Simulation summary

Crystal; Space group; Theory; Static powder d_eff [pm/V]; Maximum static SHG coefficient for parallel polarizations [pm/V]
Ca(IO3)(OH); P1, triclinic; r²SCAN, static, by perturbation theory; 6.66; 15.00
magnesium tin fluoride MgSn2F6; P3m1, trigonal; r²SCAN, static, by perturbation theory; 0.60; 1.08
La3YO4F4; P-43m, cubic; r²SCAN, static, by perturbation theory; 5.72; 7.81
β1-K2ThF6; -; r²SCAN, static, by perturbation theory; 0.30; 0.43
GaSb(PO4)2; P1, triclinic; r²SCAN, static, by perturbation theory; 1.28; 2.85
calcium titanium tin oxide Ca2TiSnO6; R3, rhombohedral; r²SCAN, static, by perturbation theory; 1.81; 3.36
cristobalite-like boron phosphate; -; r²SCAN, static, by perturbation theory; 0.73; 1.00
LiBH4; F-43m; r²SCAN, static, by perturbation theory; 0.17; 0.23